DFT results

SnTiCa2O6 (P4/mmm, tetragonal) | PBE | computed direct band gap 2.463 eV
PdRb2Te2 (Immm, orthorhombic), (001) in-plane biaxial strain of +3%, no out-of-plane cell relaxation | HSE06@PBE | computed band gap E_g 0.9 eV